DFT results

At the PET-OMat-S+D3(BJ) (machine-learned potential) level, a substitutional Cu atom (CuTe) in tellurium (Te) (No. 152) (1 in 27) shows an energy of substitution of 0.57 eV.
According to PBEsol, O replacing F (OF) in lanthanum fluorosulfide (LaSF) (No. 187) (1 in 18) has an energy of substitution of 2.50 eV.
According to r2SCAN, Re replacing Si (ReSi) (site 1 of 2) in alpha-silicon nitride (1 in 12) has an energy of substitution of 5.79 eV.
At the PBEsol level, Sb substituting for Pb in Ba3ScPb2O9 (P-3m1) (1 in 4) shows an energy of substitution of -4.19 eV.
According to r2SCAN, Sc replacing Hf (ScHf) in La2Hf3O9 (No. 197) (1 in 6) (remark: doubtful) has an energy of substitution of 2.81 eV.
At the LDA level, Pb substituting for Sn in CaLaAuSn (F-43m) (1 in 8) (remark: doubtful: it includes the strain energy of another functional's geometry) shows an energy of substitution of 0.29 eV.
At the PET-MAD-S 1.6 (machine-learned potential) level, Cu replacing Au (CuAu) in A15 Zr3Au (1 in 8) shows an energy of substitution of 1.47 eV.
According to HSE06+D3(BJ), As substituting for S (site 6 of 7) in TiMo3S7Se (Pm) (1 in 28) (remark: doubtful: it includes the strain energy of another functional's geometry) has an energy of substitution of 2.34 eV.
According to LDA, Cu substituting for Zn in RbNaZnS2 (C2/c) (1 in 6) (remark: doubtful: it includes the strain energy of another functional's geometry) has an energy of substitution of 1.79 eV.
According to vdW-DF2, Lu replacing Nb (LuNb) in niobium tetratelluride (NbTe4) (No. 15) (1 in 6) has an energy of substitution of -1.82 eV.
According to SOGGA, As replacing Sb (AsSb) in Ca6NiSb2 (No. 189) (1 in 12) (remark: doubtful: it includes the strain energy of another functional's geometry) has an energy of substitution of -0.12 eV.
At the HSE06 level, Ge replacing As (GeAs) in Ba2As (No. 62) (1 in 8) shows an energy of substitution of 1.14 eV.
At the MACE-MPA-0 (machine-learned potential) level, Sn substituting for Sb in Ni2AuInSb (P3m1) (1 in 6) shows an energy of substitution of -0.21 eV.
At the r2SCAN+rVV10 level, Sb replacing Sn (SbSn) (next to 5 S and 1 Te) in Sn4S6SeTe (No. 8) (1 in 8) (remark: doubtful: it includes the strain energy of another functional's geometry) shows an energy of substitution of 0.99 eV.
According to r2SCAN+SOC, Pd replacing Rh (PdRh) (next to 1 Co and 6 La) in La6Rh2CoPt (No. 146) (1 in 8) has an energy of substitution of 0.16 eV.
According to PBEsol, Sn replacing Pt (SnPt) in PtIn2 (No. 225) (1 in 8) has an energy of substitution of 1.59 eV.